Calculated properties

* TaVNbCN₂ in Amm2, under biaxial strain of +1.5% in the (010) plane: DFT (PBEsol) volume 11 Å^3/atom
* Ga₃AlAs₄ in P3m1, +0.75% uniaxial strain parallel to [0001]: DFT (PBE) volume 24 Å^3/atom
* Ba₂ZrPbO₆ in P4/mmm: DFT (PBEsol) volume 15 Å^3/atom
* Co3NiCu3Zn in P-6m2: MACE-MPA-0 (machine-learned potential) volume 12 Å^3/atom
* Pt₂Ge in P6₃/mmc, P = 20 GPa: r2SCAN meta-GGA volume 14 Å^3/atom
* CaLi9Co2 in P6/mmm: DFT (PBEsol) volume 17 Å^3/atom
* Sn2GeSiO8 in P3m1: MACE-MPA-0 (machine-learned potential) volume 24 Å^3/atom
* GaB₇N₄P₄ in Pmm2: PBE+D3(BJ) volume 12 Å^3/atom
* CoNiTi₂O₆ in R3, +1% uniaxial strain parallel to [0001]: MACE-MPA-0 (machine-learned potential) volume 11 Å^3/atom
* SrHg₂As₂ in P3̄m1: DFT (PBEsol) volume 25 Å^3/atom
* Mg₃GaN in Pm3̄m: DFT (PBEsol) volume 15 Å^3/atom
* CoAu₂CuSn₄ in P2/m: r2SCAN meta-GGA volume 20 Å^3/atom